## Nb3TiC2Sn2 (space group #156), As incorporated on the Sn sublattice (next to 6 Nb and 6 Sn), 1 in 8
rev-vdW-DF2 results
remark: doubtful: it includes the strain energy of another functional's geometry
substitution energy E_sub: -0.4 eV

## LaPdGeP (space group P4/nmm)
PET-OMat-S (machine-learned potential) results
modulus of rigidity (Hill average): 35.99 GPa
VRH Young's modulus: 93.90 GPa
elastic stiffness coefficient c11: 121.1 GPa
elastic stiffness coefficient c12: 61.51 GPa
elastic stiffness coefficient c13: 53.43 GPa
elastic stiffness coefficient c33: 142.6 GPa

## HfNb2MoC4(010) surface (space group #12), 7.9 Å film
AM05 results
density of states N(E) averaged over approximately E_F ± 0.2 eV: 0.514 states/eV per atom

## V4Rh4Co (space group I4/mmm)
r2SCAN+rVV10 results
mean atomic volume: 13 A^3/atom

## LiF2H (space group #166), neutral vacancy on the Li sublattice, 32-atom cell
DFT (PBEsol) results
total magnetization of the cell: 1 Bohr magnetons
largest local magnetic moment (spin contribution): 0.085 Bohr magnetons

## Sc5Ir4In (space group #123)
PET-OMat-S (machine-learned potential) results
elastic stiffness coefficient c44: 58.33 GPa
Voigt-Reuss-Hill Poisson ratio ν_VRH: 0.280
longitudinal sound velocity v_l (polycrystalline): 4.295 km s⁻¹
transverse acoustic velocity v_T in polycrystalline form: 2.375 km s⁻¹
Debye temperature from elastic constants: 299.1 K

## V2Al3 (space group #12), neutral vacancy on the Al sublattice (12-fold site), 30-atom cell, V-rich
HSE06 hybrid DFT results
remark: doubtful: it includes the strain energy of another functional's geometry
formation energy E_f: 2.2 eV

## La2Pt4CuSi3 (space group #21)
DFT-LDA results
density of states N(E) averaged over approximately E_F ± 0.4 eV: 0.542 states/eV per atom